formula	space group	system	method	mean density of states in a window of roughly ±0.4 eV centred on E<sub>F</sub> [states/eV per atom]
Mg1 Pt1 Rh2	P4/mmm	Pd<sub>Rh</sub>, 1 in every 16 substituted	r²SCAN	0.756